DFT results

Formula  System  Functional  Result
bare (001) face of AlAs with the β-type centered (4×4) reconstruction  reaction H2(g) → H* + H* (dissociative adsorption) at the two atoms of one dimer (bare As and bare As), for the centre dimer of a block in a cell of 1.28 nm²  r2SCAN+rVV10  TS bond distance H-As, shorter of the two bonds formed in the reaction 1.62 angstrom; TS bond distance H-As, longer of the two bonds formed in the reaction 1.77 angstrom; d(H–H) at the TS (bond cleaved) 1.37 angstrom; lower bound on the TS imaginary frequency 1197 1/cm
polar orthorhombic (Pca21) HfO$_2$ with Sc on 12.5% of the cation sites and W on 6.25% of the cation sites  zero pressure, one Hf$_{26}$Sc$_4$W$_2$O$_{64}$ SQS  DFT (PBEsol)  mean strain-clamped static permittivity, electronic plus ionic 24.0; low-frequency dielectric constant along [100], the long axis, at constant strain 20.7; κ along b (static, fixed strain) 26.7; ε$_{cc}$(0) at fixed strain, c being the polar axis 24.5